Simulation summary

Formula & Space group & System & Theory & Remark & Result \\
\hline
non-crystalline In–Ga–Zn oxide with [In]:[Ga]:[Zn] = 1:3:6 & - & Zn atom (bonded to 4 O; 3.96 Å from the defect) at interstitial H (charge -1; as H on metal; nearest metals Zn at 1.6 Å, Zn at 1.8 Å, Ga at 2.5 Å, Zn at 3.1 Å and Zn at 3.3 Å) & HSE06 on r²SCAN geometries & such values missed their lab check; a learned potential made the glass; usually not the lowest form at this charge; the sign means little, as η is near 1 & quadrupole coupling C_Q of ⁶⁷Zn -13.0 MHz \\
bare La2O3(0001) in its hexagonal polymorph & - & ordered monolayer of the sulfonic acid C18H38O3S (R-SO3H → RSO3* + H*, R = octadecyl, H* on a surface anion), 3.74 × 10¹⁴ molecules/cm², 2 per cell & rev-vdW-DF2 & not checked against measurements; includes a rearrangement of the surface & reaction energy per molecule (from the uncoated surface and the gas, negative if favourable) -4.01 eV; reaction energy per area (from the uncoated surface and the gas, negative if favourable) -15.0 eV/nm² \\
a-Ru45Al30N25 & - & melt-quenched, frozen ions & r²SCAN + Kubo-Greenwood on PBEsol geometries & this method missed its lab check on glasses; its elements have begun to separate, so it may depend on the cell's size; not fully relaxed; a learned potential made the glass & residual resistivity 262 μΩ cm \\
RuAl & Pm-3m & In on Al's site & PBEsol on r²SCAN geometries & not checked against measurements & solution energy (against bulk In and bulk Al) 1.97 eV \\
wurtzite GaN with 4.17% Li and 8.33% Hf on the cation sublattice & - & zero stress, one Ga42Hf4Li2N48 SQS supercell, best unconstrained minimum-energy path found for switching 48 f.u. & GGA-PBEsol & not checked against measurements & switching barrier 89.6 meV per formula unit \\
gaseous InH2(NHtBu) & - & name: (tert-butylamido)dihydridoindium & G0W0@ωB97X-D3(BJ)//ωB97X-D3(BJ) & not checked against measurements & binding energy of occupied level 2 (counted from the highest, with levels of like energy grouped) 10.6 eV; binding energy of occupied level 3 (counted from the highest, with levels of like energy grouped) 10.7 eV; binding energy of occupied level 4 (counted from the highest, with levels of like energy grouped) 12.0 eV; binding energy of occupied level 5 (counted from the highest, with levels of like energy grouped) 13.0 eV; binding energy of occupied level 6 (counted from the highest, with levels of like energy grouped) 13.1 eV; binding energy of occupied level 7 (counted from the highest, with levels of like energy grouped) 13.7 eV \\
non-crystalline In–Ga–Zn oxide with [In]:[Ga]:[Zn] = 1:2:1 & - & O atom (neighbours Ga at 1.91 Å (which has 4 O), Ga at 1.92 Å (4 O), In at 2.28 Å (5 O), In at 2.38 Å (6 O)), defect-free, melt-quenched sample 5, broadened by 1 eV, energy scale aligned to the experimental peak of ZnO & LAK with a full core hole on r²SCAN geometries & not checked against measurements; a learned potential made the glass & peak cross-section of the O K-edge absorption (1st of 4 peaks) 1.09 Mb; peak cross-section of the O K-edge absorption (2nd of 4 peaks) 0.85 Mb; peak cross-section of the O K-edge absorption (3rd of 4 peaks) 0.37 Mb; peak cross-section of the O K-edge absorption (4th of 4 peaks) 0.39 Mb \\
hydrolytic cleavage of the silicon–oxygen bond of the SiO2 model compound Si(OH)F2-OSi(OH)3 by H3O⁺ in aqueous acid & - & associative attack at 1 molar etchant, with 3 more water molecules included explicitly & ωB97M-V/SMD//B3LYP-D4 & this method missed its lab check; in ωB97M-V/SMD it lies below a neighboring minimum, so is no barrier from that side; probably too high, as the hydronium must stay beside the bond & Gibbs energy of the third transition state relative to the separated reactants (H transfer, 25 °C) 69.9 kJ/mol \\
wurtzite CdSe (P63mc) with I on 2.78% of the Se sites (4.9×10²⁰ cm⁻³) & - & periodic array of neutral dopants, at the undoped r2SCAN+rVV10 lattice, no spin-orbit coupling & LAK on r²SCAN geometries & not checked against measurements & Fermi level above the conduction band edge 1.007 eV \\
bare β-Ga2O3 (010) surface & - & N atom (in H8NSi3; bonded to 3 Si, and to Ga of the surface) of reacted trisilylamine (split into H8NSi3 (on Ga and O) and H (on Ga)), surface concentration Γ = 0.73 nm⁻² & HSE06 ΔSCF on r²SCAN+rVV10 geometries & not checked against measurements; the surface is metastable, as it has a lower form; other products may be lower & core-level N 1s binding-energy shift (relative to N bonded to 3 Si in gaseous SiH3(NSi2H6)) 1.19 eV \\
O vacancy near the monoclinic-ZrO2(001)/amorphous-SiO2 interface & - & at a depth of 4.6 Å in amorphous SiO2 from interface 2, 2-fold coordinated by Si & HSE06 & one site in one model; a metastable level; not converged with the cell's size; this method missed its lab check & transition level above valence band of monoclinic ZrO2 (+2/+1) 3.09 eV; transition level below conduction band of monoclinic ZrO2 (+2/+1) 2.12 eV; transition level above valence band of amorphous SiO2 (+2/+1) 3.70 eV; transition level below conduction band of amorphous SiO2 (+2/+1) 3.78 eV \\
crystalline GaAlAs2 (P-4m2) with 6.8×10²⁰ cm⁻³ of Si impurities at 3.12% As-site occupancy & - & atomically ordered alloy, neutral dopants on a regular lattice, r2SCAN cell of the dopant-free crystal, SOC off & r²SCAN & not checked against measurements & Fermi level below the valence band edge 0.173 eV; Fermi level below the conduction band edge 1.559 eV \\
atomic H adsorbed on Al/Ni-terminated NiAl(110) precovered with 2.4 acac per nm² & - & 1.64 nm² cell, acac: acetylacetonate & r²SCAN+rVV10//rev-vdW-DF2 & the same calculation in rev-vdW-DF2 missed its lab check on clean surfaces; the layer rearranges into a lower form than its reference & formation energy (against H2(g)) -0.56 eV \\
TiCpCl3 adsorbed on Si-terminated C54-TiSi2(111) precovered with 13.9 H per nm² & - & supercell area of 1.36 nm² & rev-vdW-DF2 & this method missed its lab check on clean surfaces; the surface itself rearranges; may include a further rebuilding of the surface & adsorption energy (negative if bound) -0.57 eV; change in adsorption energy from the clean surface (positive if weaker) 0.02 eV \\
amorphous In-Ga-O with In:Ga = 2:1 & - & O atom (bonded to 2 In and 1 Ga; 2.80 Å from the defect) at an O vacancy holding two H (charge 0; as two H on metals; the missing O was bonded to 2 In and 1 Ga; nearest metals Ga at 1.9 Å, In at 2.0 Å, In at 2.1 Å, In at 3.4 Å and In at 3.8 Å) & r²SCAN & such values missed their lab check; a learned potential made the glass; the structure isn't a minimum in HSE06; includes a lasting rearrangement of the glass & quadrupole coupling C_Q of ¹⁷O 5.04 MHz; field-gradient asymmetry η 0.80 \\
O vacancy with extra H and F, near the a-HfO2/a-SiO2 interface & - & in the amorphous HfO2, 1.2 Å away from interface 1 & HISS & one site in one model; a metastable level in HSE06; the same calculation in HSE06 missed its lab check & transition level above valence band of amorphous HfO2 (+2/+1) 5.19 eV; transition level above valence band of amorphous HfO2 (+1/0) 2.54 eV \\
first transition state in the aqueous cleavage of the Si-O bond of SiF3-OZr(OH)3 (a cluster model of a silicate of Zr) by OH⁻ & - & 3 further explicit waters, etchant at 1 mol/L, associative path; at this point: Si-O forms and H transfer & B3LYP-D4/C-PCM & - & Si-O distance (bond to the leaving group) 1.580 Å; magnitude of the imaginary frequency 177 cm-1; Si-O distance (forming bond) 2.194 Å; angle between the forming bond and the bond to the leaving group 85 degrees \\
SiBr2N(CH3)2* dissociation into N(CH3)2* + SiBr2* on ScSi(010) with a mixed Sc/Si termination (c < a < b) & - & - & harmonic transition-state theory on optB88-vdW//rev-vdW-DF2 & the same calculation in rev-vdW-DF2 missed its lab check on barriers; only an estimate, as no saddle converged; further bonds break past the saddle & log10 of the forward rate constant in s⁻¹ (200 °C) 7.0; log10 of the forward rate constant in s⁻¹ (300 °C) 8.1; log10 of the forward rate constant in s⁻¹ (400 °C) 8.8; log10 of the backward rate constant in s⁻¹ (300 °C, per site at unit coverages) 1.8 \\
monoclinic HfO2 & P2_1/c, No. 14 & tin-oxygen pair (Sn_Hf–O_i), charge +1, spin 1/2, about C1 symmetry, nucleus: O with 1 Sn at 2.03 Å, 2 Hf at 2.08 to 2.13 Å and 1 O at 2.32 Å, 2.32 Å from the atom with the most spin & HSE06 & - & net p spin on the atom (in its PAW sphere) 0.060 electrons \\
4H-SiC & P6_3mc, No. 186 & beryllium-scandium pair (Be_Si–Sc_Si), ground-state structure at each charge state q & HSE06 & not checked against measurements & change in formation energy at a hydrostatic volume change of -1.5% (charge -2, Fermi level at the valence band top) 169 meV; change in formation energy at a hydrostatic volume change of +1.5% (charge -2, Fermi level at the valence band top) -172 meV; change in formation energy at -2% biaxial strain in the (001) plane (charge -2, Fermi level at the valence band top) 409 meV; change in formation energy at +2% biaxial strain in the (001) plane (charge -2, Fermi level at the valence band top) -826 meV; change in formation energy at -1% strain under uniaxial stress along [100] in the most favourable orientation (charge -2, Fermi level at the valence band top) -23 meV; change in formation energy at +1% strain under uniaxial stress along [100] in the most favourable orientation (charge -2, Fermi level at the valence band top) -202 meV \\
rutile GeO2 & P4_2/mnm, No. 136 & substitutional iron on the germanium site (Fe_Ge), total magnetic moment 3 μB for q = +1 and 2 μB for q = 0 & DD-r²SCAN & - & transition level above valence band (+1/0) 0.74 eV; transition level below conduction band (+1/0) 4.26 eV \\
sapphire (Al2O3) & - & magnesium in an interstitial position (Mg_i), net charge +2 e & PBEsol (partly with r²SCAN force constants) + T-matrix & not checked against measurements; the defect's scattering is probably a little low; a charged defect's resonance can depend on the cell's size & lowest resonant phonon-scattering frequency (sharp or broad, from the scattering phase shifts) 7.0 THz \\
Ga at the Σ7 (321)[-111] symmetric tilt grain boundary in bcc Mo & - & 1 solute atom per 0.93 nm² & r²SCAN & only its sign was checked against measurements & Rice-Wang change in the work of separation per solute atom (negative if embrittling) (solute at its most stable site on either fracture surface) -0.87 eV; change in the work of separation per area (solute at its most stable site on either fracture surface) -0.15 J/m² \\
amorphous In-Ga-Zn oxide (In:Ga:Zn = 3:1:2) & - & H atom (neighbours Zn at 1.67 Å (which has 3 O), In at 1.96 Å (5 O); nearest O at 2.42 and 2.65 Å) at an O vacancy holding one H (charge -1; as H on metal; the missing O was bonded to 1 In and 2 Zn; nearest metals Zn at 1.8 Å, In at 1.9 Å, Zn at 1.9 Å, In at 3.1 Å and Ga at 3.5 Å) & LAK on r²SCAN geometries & such values missed their lab check, which had only other elements; a learned potential made the glass; it may ionize in a larger cell; metals trap two of the electrons, and in HSE06 such forms are almost never as stable as charge +1; the sign means little, as η is near 1 & quadrupole coupling C_Q of ²H 0.040 MHz; field-gradient asymmetry η 0.91 \\